PBE+D3(BJ) predicts that a nanosheet of TaWS₄ (space group #8) (1 ML) has a cleavage energy of 0.59 J/m2. r²SCAN+D3(BJ) predicts that a nanosheet of O1-cobalt(IV) oxide (space group #164) (2 ML) has a cleavage energy of 0.38 J/m2. BLYP+D3 gives a nanosheet of ordered InSe₀.₅S₀.₅ (space group #160) (2 ML) a cleavage energy of 0.46 J/m2. rev-vdW-DF2 predicts that a nanosheet of MnBi₂S₄ (space group #166) (1 ML) has a cleavage energy of 0.29 J/m2. PET-OMAD-S+D3(BJ) (machine-learned potential) gives a nanosheet of ordered In₀.₅Ga₀.₅Se₀.₅Te₀.₅ (space group #160) (3 ML) a cleavage energy of 0.51 J/m2. rev-vdW-DF2 gives a nanosheet of rhombohedral graphite (carbon) (1 ML) a cleavage energy of 0.36 J/m2. PBE+D3(BJ) gives a nanosheet of NbWS₄ (space group #8) (1 ML) a cleavage energy of 0.59 J/m2. PBE+D3(BJ) predicts that a nanosheet of ordered In₀.₅Ga₀.₅Se (space group #160) (2 ML) has a cleavage energy of 0.32 J/m2. LDA predicts that a nanosheet of molybdomenite (lead(II) selenite) (2 ML) has a cleavage energy of 1.13 J/m2. PBE+D3(BJ) gives a sheet of GaS (space group R-3m) (1 layer) a cleavage energy of 0.29 J/m2. r²SCAN+D3(BJ) gives a nanosheet of anhydrous lithium hydroxide (LiOH) (space group #129) (3 ML) a cleavage energy of 0.46 J/m2. LDA predicts that a nanosheet of CdI2-type stannic selenide (1 ML) has a cleavage energy of 0.22 J/m2. PET-OMAD-S+D3(BJ) (machine-learned potential) gives a nanosheet of BiSbTe₃ (space group #160) (2 ML) a cleavage energy of 0.77 J/m2. LDA predicts that a nanosheet of epsilon-gallium monotelluride (3 ML) has a cleavage energy of 0.19 J/m2. r²SCAN+D3(BJ)-ATM predicts that a nanosheet of delta-gallium monoselenide (space group #186) (1 ML) has a cleavage energy of 0.21 J/m2. PBE+D3(BJ) predicts that a nanosheet of hafnium(IV) selenide (HfSe₂) (space group #194) (4 ML) has a cleavage energy of 0.44 J/m2. PBE+D3(BJ) gives a nanosheet of InSb₃Te₆ (space group #6) (2 ML) a cleavage energy of 0.47 J/m2. LDA gives a sheet of r-BN (space group R3m) (1 layer) a cleavage energy of 0.16 J/m2. SevenNet-0+D3(BJ) (machine-learned potential) predicts that a sheet of Janus SnSSe (space group P3m1) (4 layers) has a cleavage energy of 0.34 J/m2. PBE+D3(BJ) gives a nanosheet of CuGaI₄ (space group #12) (1 ML) a cleavage energy of 0.26 J/m2. r²SCAN+D3(BJ) gives a nanosheet of WAsBr (space group #186) (3 ML) a cleavage energy of 0.84 J/m2. PBE+D3(BJ) predicts that a nanosheet of ordered SnSe₀.₇₅S₁.₂₅ (space group #8) (1 ML) has a cleavage energy of 0.33 J/m2. PBE+D3(BJ) gives a nanosheet of ordered ScSbSe₀.₅Te₂.₅ (space group #8) (2 ML) a cleavage energy of 0.43 J/m2. PBE+D3(BJ) predicts that a sheet of Janus PtSSe (space group P3m1) (4 layers) has a cleavage energy of 0.75 J/m2.